First-principles data

Compound  Symmetry  Method  r2SCAN band gap with spin-orbit coupling [eV]
tetragonal Ca$_2$Fr$_3$Cl$_7$  I4/mmm  r²SCAN + spin-orbit coupling  5.66
orthorhombic Nb$_2$PbRb$_2$O$_7$  Imm2  r²SCAN + spin-orbit coupling  3.02
monoclinic MgCuLaSe$_3$  P2$_1$/m  r²SCAN + spin-orbit coupling  0.99
monoclinic C$_{15}$H$_{13}$Cl$_2$N$_5$Zn  C2/c  r²SCAN + spin-orbit coupling  2.85
YGaF6  C2/m  r²SCAN + spin-orbit coupling  7.07
C18H16FN  P-1  r²SCAN + spin-orbit coupling  3.28
tetragonal CdHgGeSe$_4$  I$\bar{4}$  r²SCAN + spin-orbit coupling  0.92
tetragonal AgCs$_2$ICl$_6$  I4/mmm  r²SCAN + spin-orbit coupling  0.08